Simulation summary

Within PBEsol+D3, Ba substituting for La in Na2LaO6I (space group R-3) (1 in 7) is found to have a net spin magnetisation per cell of 0.925 Bohr magnetons and a highest spin moment of any atom of 0.037 Bohr magnetons.